DFT results

Task: estimate the PBE result for AsBi$_4$ in I4/mmm.
Answer: lowest ω$_{opt}$(Γ) (< 0 if imaginary) -34.00 cm⁻¹

Task: estimate the PBE result for Ga$_4$InP$_5$ in R3m.
Answer: harmonic mean of the directional hole effective masses 0.234 m0

Task: estimate the PBE+U result for Ba$_3$LaNiO$_6$ in R$\bar{3}$c.
Answer: a-axis length 10.40 Å and c-axis lattice parameter 11.96 Å

Q: What does PBEsol give for N$_2$TaTi in Imm2?
A: The volume is 10.1 Å3/atom.